Calculated properties

r²SCAN predicts that LiNa3F4 (space group Pm-3m, cubic) has a shear elastic modulus of 39 GPa and an E-modulus of 95 GPa.
r2SCAN+rVV10 predicts that ReTeSe (space group F-43m, cubic) has a shear elastic modulus of 52 GPa and an E-modulus of 130 GPa.
r2SCAN+rVV10 predicts that GaZnLa3SeS6 (space group P6_3, hexagonal) has a shear elastic modulus of 30 GPa and an E-modulus of 78 GPa.
r²SCAN gives TaZr3C4 (space group Pm-3m, cubic) a shear elastic modulus of 197 GPa and an E-modulus of 470 GPa.
r2SCAN+rVV10 predicts that CuBa4Na3Te4F4 (space group P-42m, tetragonal) has a shear elastic modulus of 20 GPa and an E-modulus of 50 GPa.
r2SCAN+rVV10 predicts that Bi2OS2 (space group P4/nmm, tetragonal) has a shear elastic modulus of 31 GPa and an E-modulus of 82 GPa.
r2SCAN+rVV10 gives LiSbTe2 (space group P-3m1, trigonal) a shear elastic modulus of 21 GPa and an E-modulus of 53 GPa.
r²SCAN predicts that AlCuSi2N4 (space group Pc, monoclinic) has a shear elastic modulus of 131 GPa and an E-modulus of 331 GPa.
r²SCAN gives RhZnO3 (space group C2/m, monoclinic) a shear elastic modulus of 40 GPa and an E-modulus of 111 GPa.
r²SCAN predicts that TiFeTe (space group F-43m, cubic) has a shear elastic modulus of 83 GPa and an E-modulus of 212 GPa.
r²SCAN gives Li23Zr12N23 (space group P31m) a shear elastic modulus of 111 GPa and an E-modulus of 263 GPa.
r²SCAN gives NiAs-type manganese antimonide (space group P6_3/mmc, hexagonal) a shear elastic modulus of 35 GPa and an E-modulus of 86 GPa.
r²SCAN predicts that Pa3SmNd2O12 (space group P-3m1, trigonal) has a shear elastic modulus of 89 GPa and an E-modulus of 232 GPa.
r2SCAN+D4 gives Hf7Te8 (space group P4mm) a shear elastic modulus of 30 GPa and an E-modulus of 73 GPa.
r²SCAN predicts that CuRh2Ti (space group P4_2/mmc, tetragonal) has a shear elastic modulus of 97 GPa and an E-modulus of 253 GPa.
r²SCAN predicts that InZn2CdPt4Ba4 (space group P222, orthorhombic) has a shear elastic modulus of 13 GPa and an E-modulus of 35 GPa.
r2SCAN+rVV10 gives RbTcO3 (space group Pm-3m) a shear elastic modulus of 131 GPa and an E-modulus of 322 GPa.
r²SCAN gives Al3GaCa2O8 (space group Pm, monoclinic) a shear elastic modulus of 93 GPa and an E-modulus of 234 GPa.
r²SCAN predicts that Zr5Tc4 (space group I-43m) has a shear elastic modulus of 65 GPa and an E-modulus of 172 GPa.
r²SCAN predicts that Mn2Co2CuSb2 (space group P-4m2) has a shear elastic modulus of 56 GPa and an E-modulus of 143 GPa.
r²SCAN predicts that Sn2RuSc3LaSr (space group P4mm, tetragonal) has a shear elastic modulus of 37 GPa and an E-modulus of 93 GPa.
r2SCAN+rVV10 predicts that MgYLiTe3 (space group P6_322, hexagonal) has a shear elastic modulus of 27 GPa and an E-modulus of 68 GPa.
r²SCAN gives Mg2TeS (space group Pnma, orthorhombic) a shear elastic modulus of 16 GPa and an E-modulus of 43 GPa.
r2SCAN+U predicts that Cu2GdO4 (space group C2/c, monoclinic) has a shear elastic modulus of 67 GPa and an E-modulus of 178 GPa.
r²SCAN predicts that Co3Ta2Si2 (space group R3m, rhombohedral) has a shear elastic modulus of 98 GPa and an E-modulus of 257 GPa.
r²SCAN predicts that RbBaTa2Nb3O9 (space group P4mm) has a shear elastic modulus of 119 GPa and an E-modulus of 296 GPa.
r²SCAN predicts that PtSr2Ge3 (space group Pmm2, orthorhombic) has a shear elastic modulus of 34 GPa and an E-modulus of 86 GPa.
r2SCAN+rVV10 predicts that protactinium pentachloride (space group C2/c, monoclinic) has a shear elastic modulus of 8 GPa and an E-modulus of 20 GPa.
r²SCAN predicts that Sc6Ni13Pt3Si7 (space group R3m) has a shear elastic modulus of 86 GPa and an E-modulus of 222 GPa.
r²SCAN predicts that Al2Tl4SiTe2S5 (space group P-1, triclinic) has a shear elastic modulus of 5 GPa and an E-modulus of 14 GPa.
r²SCAN gives Rh7In3 (space group C2/m) a shear elastic modulus of 73 GPa and an E-modulus of 196 GPa.
r²SCAN gives V17NbTi10S48 (space group C2/m, monoclinic) a shear elastic modulus of 37 GPa and an E-modulus of 91 GPa.